Computed values

formula  symmetry  functional  result
Ga3NiSr2Ge4  P-4m2  r2SCAN  shortest Ga–Ge distance 2.54 Å; shortest Ni–Ge distance 2.55 Å; shortest Sr–Ni distance 3.32 Å
ZnK2Ge2O6  C2221  r2SCAN  elastic constant C11 52.8 GPa; elastic constant C12 30.9 GPa; elastic constant C13 36.0 GPa; elastic constant C22 94.2 GPa; elastic constant C23 35.2 GPa; elastic constant C33 120 GPa